Simulation summary

[r2SCAN+rVV10] fluorine-terminated m-ZrO2(-111) with a F surface density of 18.0 nm⁻², ligand transfer F* + B(CH3)3 → CH3* + BF(CH3)2, which hands CH3 to a top Zr atom (originally bonded to 5 F and 3 O), simulation cell with a 1.33 nm² cross-section parallel to the surface (remark: the starting site has a lower form; the surface is metastable, as it has a lower form): r(C-Zr) at the TS, bond formed = 2.39 Å, r(B-F) at the TS, bond formed = 1.46 Å, interatomic B-C distance in the activated complex (bond cleaved by the reaction) = 2.18 Å, interatomic F-Zr distance in the activated complex (bond cleaved by the reaction) = 2.14 Å, ν_imag of the transition state (lower bound) = 223 cm^-1